* tetragonal CaCoPdGe2 in I-4m2, neutral Ge_{Pd}, 25 atoms per supercell, pure elements as reference: HSE06 (remark: doubtful: it includes the strain energy of another functional's geometry) defect formation enthalpy ΔH_f 1.5 eV
* Ti3Bi in I4/mcm: LDA average DOS within approximately ±0.4 eV of the Fermi level 1.117 states/eV per atom
* (001) monoclinic SrMnZrN3 surface in P2_1/m, 14.6 Å slab: vdW-DF2 total magnetic moment per atom 0.2 μB per atom
* Cs2LiTlCl6 in Fm-3m, Pb substituting for Li, 1 in 4: r2SCAN lattice parameter a 10.64 Å, mean dopant-site bond length (CN = 6) 2.723 Å, volumetric strain based on volume per atom 6.478 %
* chalcopyrite cadmium tin arsenide in I-42d, Cu_{Cd}, 1 out of 8: PBEsol ΔE_sub 0.7 eV
* orthorhombic Hf4RhPd in Cmmm: LDA average DOS within approximately ±0.2 eV of the Fermi level 0.639 states/eV per atom
* (001) tetragonal Pt8Ge surface in I4/mmm, 5.9 Å slab: PBEsol average DOS within approximately ±0.2 eV of the Fermi level 1.257 states/eV per atom
* (001) monoclinic VNbO4 surface in C2/m, 6.2 Å slab: HSE06 total magnetic moment per atom 0.3 μB per atom